| Formula | Space group | Case | Theory | Average outward movement of the atoms coordinating the defect site [Å] | Maximum host-atom displacement [Å] |
|---|---|---|---|---|---|
| orthorhombic ordered In0.25Ga0.25Al0.5N | P2221 | neutral Ga on the Al site (Ga_Al) (site 2 of 2), 32-atom cell | GGA-PBE | 0.054 | 0.055 |